Computed values

At the r2SCAN+rVV10 level, a surface Si atom (bonded to 4 Ni and Si, and to F of the adsorbate; 0.1 Å above the adsorbate-free surface's top heavy atom) beside reacted hexafluorobutadiene (split into C4F5 (on Ni and Si) and F (on Si)) on bare, unpassivated NiSi(010) (space group No. 62, Pnma setting, b shortest) (coverage 0.89 per nm²) (remark: the thin slab distorts; the surface is metastable, as it has a lower form; other products may be lower) shows a distance from Si to its nearest bonded Ni neighbour of 2.22 Å, a longest Si–Ni bond of 2.45 Å, a silicon–silicon bond length of 2.57 Å and a surface–adsorbate Si–F bond length of 1.61 Å.